We ran DFT (r2SCAN) on MgCu₂As₂ (I4/mmm, no. 139) and found that its mean Bader effective charge QB of Mg is 1.66 e, its mean Bader effective charge QB of Cu is 0.16 e and its mean Bader effective charge QB of As is -0.99 e. We ran DFT (r2SCAN) on Ca₂CuAl (Amm2, no. 38) and found that its mean Bader basin volume V_Bader of Ca is 17.1 Å³, its mean Bader basin volume V_Bader of Cu is 37.9 Å³ and its mean Bader basin volume V_Bader of Al is 33.5 Å³. When Ta₃VMo₈ (Immm, no. 71) is calculated with DFT (r2SCAN), the plasma energy is 6.32 eV, the rms electron group velocity at EF is 7.81 ×10⁵ m/s, the ρ0 × λ is 10.2 ×10⁻¹⁶ Ω m², the lowest free-carrier plasma energy is 6.09 eV, the ħω_p (max) is 6.46 eV and the figure of merit ρλ along the optimal transport axis is 9.86 ×10⁻¹⁶ Ω m². We ran hybrid DFT (HSE06) on vacancy-ordered double perovskite rubidium hexabromoplatinate (Fm3̄m, no. 225) and found that its calculated energy gap is 2.08 eV. When Cs₂CdGeCl₆ (Fm3̄m, no. 225) is calculated with r2SCAN+rVV10, the me* is 0.32 m_e. We ran r2SCAN shifted to the HSE06 gap on NH₄La(SO₄)₂ (ammonium lanthanum sulfate) (P2₁/m, no. 11) and found that its static index of refraction (electronic only) is 1.60, its high-frequency relative permittivity is 2.57, its refractive index at 589 nm is 1.61, its Δn(λ → ∞) is 0.011, its birefringence at a wavelength of 589 nm is 0.011 and its Abbe number (νd) is 82. In experiments on NH4La(SO4)2 (phase not stated), the refractive index is 1.655 (least principal value). When CaMg₂TeO₆ (R3, no. 146) is calculated with DFT (r2SCAN), the mean Bader basin volume V_Bader of Ca is 11.4 Å³, the mean Bader basin volume V_Bader of Mg is 4.8 Å³, the mean Bader basin volume V_Bader of Te is 8.7 Å³ and the mean Bader basin volume V_Bader of O is 14.5 Å³. When the 99Ru Mössbauer spectrum of La₂RuIr₃ (P6₃/mmc, no. 194) is calculated with DFT (r2SCAN), the Ru Mössbauer isomer shift with respect to ruthenium metal is -0.06 mm/s, the quadrupole coupling eQV_zz at the Ru site is -0.30 mm/s, the electric field gradient Vzz at Ru is -3.87 ×10²¹ V/m² and the asymmetry parameter η of the Ru EFG tensor is 0.00. When SrMg2MnSe4 (Cmcm) is calculated with r2SCAN shifted to the HSE06 gap, the direct absorption edge (α = 1 μm⁻¹) is 3.11 eV, the calculated absorption onset energy minus bandgap is 0.34 eV, the direct absorption edge (α = 10 μm⁻¹) is 3.44 eV, the direct-transition absorption coefficient α(589 nm) is 0.00 per μm and the ideal PCE at 0.5 μm absorber thickness (direct transitions only) is 3.8 %. We ran hybrid DFT (HSE06) on NaYAt₄ (P2/m, no. 10) and found that its calculated smallest direct gap is 2.76 eV, its bandgap calculated with spin–orbit coupling (SOC) is 1.80 eV and its calculated SOC-corrected minimum direct gap is 1.80 eV. We ran hybrid DFT (HSE06) on BaSc₂S₃ (P3̄m1, no. 164) and found that its calculated energy gap is 0.00 eV. When HfPdGa₂ (Pnma, no. 62) is calculated with DFT (r2SCAN), the magnitude of the Pd quadrupole coupling constant is 37.8 MHz and the Pd NQR frequency ν_NQR (highest line) is 10.5 MHz. When Rh₆CuIn₅ (Cmmm, no. 65) is calculated with DFT (r2SCAN), the N(EF) is 0.21 per eV per atom. We ran DFT (r2SCAN) on Cu7ZnAl4 (P-1) and found that its copper 3d density of states at the Fermi energy per eV per copper atom is 0.054, its zinc 3d density of states at the Fermi energy per eV per zinc atom is 0.007 and its aluminum 3p density of states at the Fermi energy per eV per aluminum atom is 0.25. When Li₄Cu₃FeO₈ (R3̄m, no. 166) is calculated with r2SCAN+U, the NN Cu–O separation is 1.99 Å, the NN Fe–O separation is 2.02 Å and the NN Li–O separation is 2.10 Å. When La₅Ru₂Sb (I4/mcm, no. 140) is calculated with DFT (r2SCAN), the ΔEf is -0.59 eV per atom.